Computed values

- L12 Ni3Ge (Pm-3m), -1.5% biaxial strain in the (111) plane: r²SCAN (remark: doubtful: the average over energy may be far from the value at the Fermi level itself, and can even change the other way) density of states within about 0.2 eV of the Fermi level 0.567 states/eV per atom
- SrRh2B2N (I4/mmm, #139), P = 10 GPa: optB88-vdW density of states within about 0.2 eV of the Fermi level 0.261 states/eV per atom
- titanium oxide (Ti3O) (R-3c, #167), at the lattice parameters of Zr3O: r²SCAN density of states within about 0.2 eV of the Fermi level 0.764 states/eV per atom
- La3ScO (Pm-3m): r²SCAN density of states within about 0.2 eV of the Fermi level 0.861 states/eV per atom, shear modulus (Hill average) 31.70 GPa, Young's modulus (Hill average) 80.45 GPa, elastic constant C11 92.69 GPa, elastic constant C12 40.69 GPa, elastic constant C44 36.19 GPa
- Zn-Au-Sn compound ZnAu2Sn (Pm, #6): rMS-RPBEl density of states within about 0.2 eV of the Fermi level 0.313 states/eV per atom, mean Fermi velocity 9.073 10⁵ m/s
- In3O4I (P4/mmm, #123), at the lattice parameters of Bi3O4I: LAK density of states within about 0.2 eV of the Fermi level 0.103 states/eV per atom
- Ta-Pt compound Ta7Pt (I4/mmm, #139), -1.5% [100] uniaxial strain: GGA-PBEsol density of states within about 0.2 eV of the Fermi level 0.678 states/eV per atom, energy relative to the unstrained cell 2.941 meV/atom, uniaxial stress, positive in tension -3.506 GPa
- tin molybdenum sulfide (SnMoS4) (Cm, #8): HSE density of states within about 0.2 eV of the Fermi level 0.228 states/eV per atom
- iron cobalt silicide (Fe2CoSi) (F-43m, #216), at the lattice parameters of Fe2CoGe: revTPSS density of states within about 0.2 eV of the Fermi level 0.416 states/eV per atom, mean Fermi velocity 3.975 10⁵ m/s, spin polarisation near the Fermi level 44.95 %, largest spin moment on one atom 2.665 μB
- scandium titanium gallium carbide (Sc2TiGaC) (P4/mmm, #123): r²SCAN density of states within about 0.2 eV of the Fermi level 0.450 states/eV per atom
- lanthanum tin carbide (La3SnC) (Imm2, #44), at the lattice parameters of La3SnO: r²SCAN density of states within about 0.2 eV of the Fermi level 0.681 states/eV per atom
- BaNiSn2 (R-3m), on the lattice of BaPdSn2: r²SCAN density of states within about 0.2 eV of the Fermi level 0.401 states/eV per atom, mean Fermi velocity 5.409 10⁵ m/s, Drude plasma energy (mean over directions) 3.533 eV, Drude plasma energy (in the basal plane) 3.954 eV, Drude plasma energy (along c) 2.484 eV, resistivity times mean free path, ρλ (mean over directions) 24.09 10⁻¹⁶ Ω m²
- Ti-Cr compound Ti4Cr (I4/m, #87): HSE12s density of states within about 0.2 eV of the Fermi level 0.746 states/eV per atom
- Zr-Ru-Zn compound Zr2RuZn (P4/mmm, #123): GGA-PBEsol density of states within about 0.2 eV of the Fermi level 0.503 states/eV per atom, shear modulus (Hill average) 55.64 GPa, Young's modulus (Hill average) 148.5 GPa, elastic constant C11 235.8 GPa, elastic constant C12 113.6 GPa, elastic constant C13 118.8 GPa
- tungsten ruthenium nitride (W2RuN) (P-6m2, #187): r²SCAN+rVV10 density of states within about 0.2 eV of the Fermi level 0.478 states/eV per atom, mean Fermi velocity 4.158 10⁵ m/s, Drude plasma energy (mean over directions) 4.914 eV, Drude plasma energy (in the basal plane) 5.144 eV, Drude plasma energy (along c) 4.418 eV, resistivity times mean free path, ρλ (mean over directions) 10.94 10⁻¹⁶ Ω m²
- Ti-Mn-Co-Sn compound TiMnCoSn (F-43m, #216), biaxial ε∥ = -1.5%, (001) plane: r²SCAN-L density of states within about 0.2 eV of the Fermi level 0.164 states/eV per atom, mean Fermi velocity 1.413 10⁵ m/s, energy relative to the unstrained cell 7.293 meV/atom, mean in-plane stress, positive in tension -5.469 GPa